Simulation summary

At the r²SCAN on HSE06 geometries level, Ru_In in bixbyite indium sesquioxide (charge +2, spin 3/2, on the In site with 6 O at a mean 2.18 Å, about S6 symmetry, nucleus: In with 6 O at 2.11 to 2.24 Å, 3.85 Å from the atom with the most spin, mean of 6 alike) (remark: the isotropic part lacks core polarization) shows an isotropic hyperfine coupling constant a_iso for ¹¹⁵In of 4.03 MHz and a ¹¹⁵In dipolar hyperfine coupling T (A∥ = A_iso + 2T) of 0.72 MHz.
According to r²SCAN on HSE06 geometries, a vacancy of In next to a vacancy of O in InGaZnO4 in P2/m (Ga and Zn ordered in rows, charge 0, spin 1/2, on the In site with 6 O at a mean 2.19 Å and the O site with 3 In and 1 Zn at a mean 2.12 Å, about Cs symmetry, nucleus: In with 6 O at 2.15 to 2.21 Å, 3.82 Å from the atom with the most spin) (remark: the isotropic part lacks core polarization) has an isotropic hyperfine coupling constant a_iso for ¹¹⁵In of -1.10 MHz and a ¹¹⁵In dipolar hyperfine coupling T (A∥ = A_iso + 2T) of 0.39 MHz.